Simulation summary

the aqueous oxidation of the Ge-Sn bond of GeF3-SnH3 (a cluster model of GeSn) by peracetic acid, 3 further explicit waters, etchant at 1 mol/L, multistep oxidation
functional: r2SCAN-D4/SMD//B3LYP-D4
remark: this method missed its lab check; the change with temperature is unreliable
log10(k_Eyring/s⁻¹) per bond at 80 °C with 1 mol/L etchant: 1.3